Simulation summary

CrBO4 (I-4)
functional: SevenNet-l3i5 (machine-learned potential)
lowest ω_opt(Γ) (< 0 if imaginary): 143.7 1/cm

BaMgSe2O8 (R-3)
functional: r²SCAN
volume per atom: 13.8 A^3/atom

Mn2MgTe4 (I4_1/amd), neutral magnesium monovacancy, 28-atom cell, from the pure elements
functional: PBEsol
E_form: 1.27 eV

CaMg2MnSe4 (Fmmm), P substituting for Se (next to 1 Ca, 4 Mg and 1 Mn), 1 in 16
functional: r²SCAN
length of lattice vector a: 7.958 Å
unit-cell parameter b: 7.963 Å
cell length c: 10.97 Å
mean dopant-site bond length (CN = 6): 2.689 Å
change in cell volume per atom: -0.808 %

Cd4HgS4Se (R3m), (11-20) surface, 4.2 Å film
functional: r²SCAN+D3(BJ)
surface energy: 0.44 J/m²

ZnP2 (Pna21), (100) surface, 18.4 Å film
functional: r²SCAN+D3(BJ)
E_vac − E_VBM: 5.18 eV

SrPd2In (P63/mmc), (10-10) surface, 11.9 Å film
functional: r²SCAN
work function Φ: 3.37 eV

Al6Ni2Au3PtZr4Hf2 (Cm)
functional: HSE06
density of states within about 0.4 eV of the Fermi energy: 0.356 states/eV per atom
mixing energy relative to HfZr2Pt2NiAl3 and HfZr2Au2NiAl3 in the Amm2 structure: 5.017 meV atom⁻¹

RhRuHf2 (Fm-3m), neutral ruthenium monovacancy, 32-atom cell, from the pure elements
functional: HSE06
remark: doubtful: it includes the strain energy of another functional's geometry
E_form: 2.05 eV

Ti2MoCo (Fm-3m), Hf substituting for Ti, 1 in 16
functional: r²SCAN
density of states within about 0.4 eV of the Fermi energy: 0.887 states/eV per atom

Ta3Nb3Pt2 (R32), (10-10) surface, 4.2 Å film
functional: HSE06
remark: doubtful: it includes the strain energy of another functional's geometry
surface energy: 2.80 J/m²

Al3GaP2As2 (I4/mmm)
functional: LDA
density of states within about 0.4 eV of the Fermi energy: 0.413 states/eV per atom